| crystal | case | method | remark | basal-plane static dielectric constant at fixed strain | clamped static relative permittivity along the c axis |
|---|---|---|---|---|---|
| wurtzite ZnO with Ga on 12.5% of the cation sites and compensating vacancies on 6.25% of the cation sites | stress-free, one quasi-random Zn39Ga6O48 cell | r2SCAN+rVV10 | not checked against measurements | 8.54 | 9.83 |